Computed values

two-atom system of uncharged Mo and Pb in free space, lowest electronic state found, positive when Pb carries the partial positive charge
functional: scalar-relativistic r²SCAN
electric dipole moment μ(r = 0.9 Å): -5.17 D
electric dipole moment μ(r = 1 Å): -5.57 D
electric dipole moment μ(r = 1.1 Å): -5.86 D
electric dipole moment μ(r = 1.2 Å): -5.56 D
electric dipole moment μ(r = 1.3 Å): -4.76 D
electric dipole moment μ(r = 1.4 Å): -1.45 D

two-atom system of uncharged V and Hf in free space, lowest electronic state found, positive when Hf carries the partial positive charge
functional: scalar-relativistic r²SCAN
electric dipole moment μ(r = 0.7 Å): -1.66 D
electric dipole moment μ(r = 0.8 Å): -1.04 D
electric dipole moment μ(r = 0.9 Å): -0.49 D
electric dipole moment μ(r = 1 Å): -0.34 D
electric dipole moment μ(r = 1.1 Å): -0.27 D
electric dipole moment μ(r = 1.2 Å): -0.48 D

gaseous NbHBr4
functional: ωB97X-D3(BJ)
electric dipole magnitude: 0.37 D

gaseous Al(CH3C(CH3)O)(CH3)2
functional: ωB97X-D3(BJ)
electric dipole magnitude: 0.88 D

gaseous Sb(OMe)2, name: dimethoxoantimony
functional: ωB97M-V without VV10//ωB97X-D3(BJ)
permanent dipole moment (PDM): 0.09 D

an isolated pair of neutral Au and Pb atoms, lowest electronic state found, positive if the Pb end is positive
functional: scalar-relativistic r²SCAN
electric dipole moment μ(r = 1 Å): 1.18 D
electric dipole moment μ(r = 1.1 Å): 1.11 D
electric dipole moment μ(r = 1.2 Å): 0.89 D
electric dipole moment μ(r = 1.3 Å): 1.02 D
electric dipole moment μ(r = 1.4 Å): 0.92 D
electric dipole moment μ(r = 1.5 Å): 0.73 D

two-atom system of uncharged Zr and In in free space, lowest electronic state found, positive when In carries the partial positive charge
functional: scalar-relativistic r²SCAN
electric dipole moment μ(r = 1.3 Å): -1.54 D
electric dipole moment μ(r = 1.4 Å): -1.74 D
electric dipole moment μ(r = 1.5 Å): -3.94 D
electric dipole moment μ(r = 1.6 Å): -3.15 D
electric dipole moment μ(r = 1.8 Å): -3.49 D
electric dipole moment μ(r = 2 Å): -1.69 D

gaseous AlMe(OMe), name: methoxo(methyl)aluminium
functional: ωB97M-V without VV10//ωB97X-D3(BJ)
permanent dipole moment (PDM): 0.57 D

gaseous WOCl, name: chlorooxotungsten
functional: ωB97M-V without VV10//ωB97X-D3(BJ)
permanent dipole moment (PDM): 1.59 D

gaseous SiHI2OCH3
functional: ωB97X-D3(BJ)
electric dipole magnitude: 1.32 D

two-atom system of uncharged Se and In in free space, lowest electronic state found, positive when In carries the partial positive charge
functional: scalar-relativistic r²SCAN
electric dipole moment μ(r = 0.3 Å): 3.20 D
electric dipole moment μ(r = 0.35 Å): -1.37 D
electric dipole moment μ(r = 0.45 Å): -2.46 D
electric dipole moment μ(r = 0.5 Å): -3.41 D
electric dipole moment μ(r = 0.6 Å): 0.16 D
electric dipole moment μ(r = 0.7 Å): -1.09 D

gaseous ZrF4(NCMe), name: (acetonitrile)tetrafluorozirconium
functional: ωB97M-V without VV10//ωB97X-D3(BJ)
permanent dipole moment (PDM): 8.75 D

gaseous 1,3-C4H6, name: 1,3-butadiene
functional: ωB97M-V without VV10//ωB97X-D3(BJ)
permanent dipole moment (PDM): 0.00 D
mean static electronic polarisability: 8.35 Å^3

two-atom system of uncharged P and K in free space, lowest electronic state found, positive when K carries the partial positive charge
functional: scalar-relativistic r²SCAN
electric dipole moment μ(r = 1.6 Å): 5.65 D
electric dipole moment μ(r = 1.8 Å): 6.13 D
electric dipole moment μ(r = 2 Å): 6.63 D
electric dipole moment μ(r = 2.2 Å): 7.29 D
electric dipole moment μ(r = 2.4 Å): 8.11 D
electric dipole moment μ(r = 2.6 Å): 8.94 D

two-atom system of uncharged Ne and Re in free space, lowest electronic state found, positive when Re carries the partial positive charge
functional: scalar-relativistic r²SCAN
electric dipole moment μ(r = 0.25 Å): 0.16 D
electric dipole moment μ(r = 0.3 Å): 1.21 D
electric dipole moment μ(r = 0.35 Å): 1.06 D
electric dipole moment μ(r = 0.4 Å): 0.77 D
electric dipole moment μ(r = 0.45 Å): 0.15 D
electric dipole moment μ(r = 0.5 Å): -0.76 D

two-atom system of uncharged Ti and Br in free space, lowest electronic state found, positive when Br carries the partial positive charge
functional: scalar-relativistic r²SCAN
electric dipole moment μ(r = 2 Å): -2.21 D
electric dipole moment μ(r = 2.2 Å): -3.06 D

gaseous AsO2F, name: fluorodioxoarsenic
functional: ωB97M-V without VV10//ωB97X-D3(BJ)
permanent dipole moment (PDM): 0.61 D

gaseous AlH(nBu), name: butylhydridoaluminium
functional: ωB97M-V without VV10//ωB97X-D3(BJ)
permanent dipole moment (PDM): 1.31 D

gaseous Sc(SiClF2)Cl2
functional: ωB97X-D3(BJ)
electric dipole magnitude: 0.67 D

two-atom system of uncharged K and Au in free space, lowest electronic state found, positive when Au carries the partial positive charge
functional: scalar-relativistic r²SCAN
electric dipole moment μ(r = 0.3 Å): 3.43 D
electric dipole moment μ(r = 0.35 Å): 3.31 D
electric dipole moment μ(r = 0.4 Å): 2.88 D
electric dipole moment μ(r = 0.45 Å): 0.87 D
electric dipole moment μ(r = 0.5 Å): -1.15 D
electric dipole moment μ(r = 0.6 Å): -1.95 D

gaseous WH2Cl, name: chlorodihydridotungsten
functional: ωB97M-V without VV10//ωB97X-D3(BJ)
permanent dipole moment (PDM): 1.52 D

gaseous SnOI2, name: diiodooxotin
functional: ωB97M-V without VV10//ωB97X-D3(BJ)
permanent dipole moment (PDM): 3.84 D

gaseous Rh(MeCp), name: (methylcyclopentadienyl)rhodium
functional: ωB97M-V without VV10//ωB97X-D3(BJ)
permanent dipole moment (PDM): 1.51 D

two-atom system of uncharged Lu and Hf in free space, lowest electronic state found, positive when Hf carries the partial positive charge
functional: scalar-relativistic r²SCAN
electric dipole moment μ(r = 0.9 Å): -0.07 D
electric dipole moment μ(r = 1 Å): -0.07 D
electric dipole moment μ(r = 1.1 Å): -0.06 D
electric dipole moment μ(r = 1.2 Å): 0.01 D
electric dipole moment μ(r = 1.3 Å): -0.06 D
electric dipole moment μ(r = 1.4 Å): -0.15 D